Calculated properties

Crystal	Symmetry	Case	Functional	Remark	Result
gaseous InMe2(OSiMe3)	-	name: dimethyl(trimethylsiloxo)indium	G0W0@ωB97X-D3(BJ)//ωB97X-D3(BJ)	-	binding energy of occupied level 1 (counted from the highest, with levels of like energy grouped) 9.5 eV
gaseous PI3	-	name: phosphorus triiodide	binary-encounter-Bethe (BEB) theory on G0W0 levels//ωB97X-D3(BJ)	this method missed its lab check	peak total electron-impact ionization cross section 20.7 Å²
scandium incorporated at one Si lattice site 0.4 Å beneath the ZrSi$_{2}$(021) surface (Si-terminated)	-	cell axes ordered c < a < b	r²SCAN+rVV10 on rescaled rev-vdW-DF2 geometries	the same calculation in rev-vdW-DF2 missed its lab check on pure metals; run without spin, though it may be magnetic	substitution energy (Sc taken from solid Sc, Si returned to solid Si) 0.44 eV; segregation energy (from the like site 5.3 Å deep, negative if this site is favored) -1.12 eV
V_O defect in amorphous Sn-Zn oxide, Sn/Zn = 1/1	-	E$_{F}$ = E$_{CBM}$, μ = ½E(O$_{2}$)	HISS	a learned potential made the glass; not checked against measurements; some of its traps are shallow in r2SCAN, and may ionise in a larger cell	standard deviation over sites of the formation energy (charge 0) 0.54 eV
amorphous oxide of In and Zn in the atomic ratio 1:5	-	Zn atom (bonded to 4 O; 2.80 Å from the defect) at an O vacancy holding two H (charge 0; as two H on metals; the missing O was bonded to 2 In and 2 Zn; nearest metals Zn at 2.1 Å, Zn at 2.1 Å, In at 2.2 Å, In at 2.8 Å and Zn at 3.2 Å)	HSE06 on r²SCAN geometries	such values missed their lab check; a learned potential made the glass	quadrupole coupling C_Q of ⁶⁷Zn 22.5 MHz
clean (0001) surface of β-Si$_{3}$N$_{4}$	-	surface Si atom (bonded to 3 N, and to F of the adsorbate; 0.2 Å below the adsorbate-free surface's top heavy atom) beside reacted hexafluorobutadiene (split into C2F3 (on N and Si), C2F2 (on N and Si) and F (on Si)), areal coverage of 0.67 per square nanometer	HSE06 ΔSCF on r²SCAN+rVV10 geometries	its lab check passed, but had no case like this; the surface is metastable, as it has a lower form; other products may be lower	core-level Si 2p3/2 binding energy (from the vacuum level of the adsorbate-free surface, calibrated to one measured line) 107.90 eV; core-level Si 2p3/2 binding-energy shift (relative to the substrate's own line) 1.09 eV
zinc-blende SiGe	F-43m	interstitial Zn, an ordered alloy, charge +1, spin 1/2, about Td symmetry, nucleus: Ge with 4 Si at 2.40 to 2.47 Å and 1 Zn at 2.83 Å, 2.83 Å from the atom with the most spin, mean of 6 alike	DD-PBE0 on HSE06 geometries	-	net spin on the atom (in its Voronoi cell) 0.014 electrons
ligand-exchange TS, Ir(CH$_{2}$CHCH$_{2}$)(CO)$_{3}$ + SiH$_{3}$N(CH$_{3}$)$_{2}$ → Ir(N(CH$_{3}$)$_{2}$)(CO)$_{3}$ + SiH$_{3}$CH$_{2}$CHCH$_{2}$, in the gas phase	-	via the spin-singlet route	ωB97X-D3(BJ)	-	Si-C distance (forming bond) 2.25 Å; Si-C Mayer bond order (forming bond) 0.54
amorphous InGaZnO_x (In/Ga/Zn molar ratio 2/1/2)	-	Ga atom (bonded to 4 O; 3.98 Å from the defect) at an O vacancy holding two H (charge +2; as one H on metal and a hydroxyl; the missing O was bonded to 2 In and 1 Zn; nearest metals In at 1.8 Å, Zn at 2.5 Å, Zn at 2.7 Å, In at 2.8 Å and Zn at 3.2 Å)	DFT-r2SCAN	such values missed their lab check; a learned potential made the glass; the structure isn't a minimum in HSE06; includes a lasting rearrangement of the glass	quadrupole coupling C_Q of ⁷¹Ga 21.2 MHz; field-gradient asymmetry η 0.14
amorphous indium tungsten oxide (In:W = 14:1 in atomic ratio) with interstitial hydrogen	-	S3 (156-atom structural model)	DD-PBE0 + transition-state theory with r²SCAN prefactors	a learned potential made the glass; the activation energy is too high, to judge by measurements on In-Ga-Zn oxides	log10 of the defect's diffusivity in cm²/s (charge +1, at 100 °C) -19.0; log10 of the defect's diffusivity in cm²/s (charge +1, at 200 °C) -15.4; log10 of the defect's diffusivity in cm²/s (charge +1, at 300 °C) -13.1; log10 of the defect's diffusivity in cm²/s (charge +1, at 400 °C) -11.4
nucleophilic cleavage by F⁻ of the Si–N bond in the SiF$_{3}$-NHSiF$_{3}$ cluster model of Si3N4 in aqueous media	-	associative pathway, 3 additional explicit waters, etchant concentration 1 mol/L	B3LYP-D4/C-PCM	this method missed its lab check; ωB97M-V's Si-N barriers are far below those from measured etch rates	Gibbs energy rise at 25 °C (between the two points that set ωB97M-V's barrier) 50.1 kJ/mol
GaN	-	Cr atom occupying a Ga lattice site ($\mathrm{Cr_{Ga}}$), neutral charge state, spin moment 3 μ$_{B}$, defect density 1×10²⁰ cm⁻³	r²SCAN + T-matrix and Boltzmann transport	this method missed its lab check; leaves out scattering by the defect's spin or reorientation	lattice thermal conductivity at 300 K (perpendicular to c) 122 W/(m K); lattice thermal conductivity at 300 K (along c) 139 W/(m K)
a shorted capacitor of wurtzite Al0.67Sc0.33N (0001) between Al(111) electrodes	-	8 cation planes thick, ordered alloy with zigzag chains of the rarer cation, fcc Al strained to fit the film, abrupt single-domain model, polarized from bottom to top, with one N vacancy in the layer of cation plane 4 from the bottom, one per 55 Å², neutral cell, planes counted from the interface that the polarization points away from	r²SCAN+rVV10	not checked against measurements; an electrode reconstructed	density of states at the Fermi level in cation plane 1 0.049 per eV per cation; density of states at the Fermi level in cation plane 2 0.0068 per eV per cation; density of states at the Fermi level in cation plane 3 0.0016 per eV per cation; density of states at the Fermi level in cation plane 4 0.0016 per eV per cation; density of states at the Fermi level in cation plane 5 0.00031 per eV per cation; density of states at the Fermi level in cation plane 6 0.00088 per eV per cation
reaction Sc(CH3C(O)CHC(CH2)O)* → Sc* + CH3C(O)CHC(CH2)O* on Sc/Si-terminated ScSi(010) (axes c < a < b)	-	-	rev-vdW-DF2	this method puts whole depositions too far uphill	reaction energy (each species adsorbed separately) 1.56 eV
Al2O3 on Ge(001)	-	added N atom (bonded to 3 Ge at 1.91 to 1.92 Å; 1.2 Å into the Ge from the interface) at a Ge dangling bond (backed by three Ge) with N in place of the Ge (charge -1; spin moment 1 μB; 1.2 Å into the Ge from the interface) in a stack	r²SCAN ΔSCF on HSE06 geometries	atoms' shifts narrowly missed their lab check; one small model of the interface; the mean of any spin-split line	core-level N 1s binding energy (from the valence band maximum of Ge, calibrated to one measured line) 396.67 eV
supported Re_6 cluster on bare ZrN(100)	-	energetically preferred 3D or upright adsorption geometry	r²SCAN+rVV10	the program warned about an electronic state	shortest Re-Re distance within the cluster 2.35 Å; shortest distance to a surface N atom 2.05 Å; net Bader charge on the cluster -1.27 e; net Hirshfeld spin moment on the cluster 0.8 μB; adhesion energy against the free cluster frozen in this shape (positive if bound) 14.19 eV